CsCl-type RuSi, at 6 GPa; r²SCAN (remark: doubtful); D(E) averaged from about 0.2 eV below to about 0.2 eV above E_F 0.096 states/eV per atom
TiPbBa2O6 (No. 225); HSE06; calculated minimum direct band gap 3.048 eV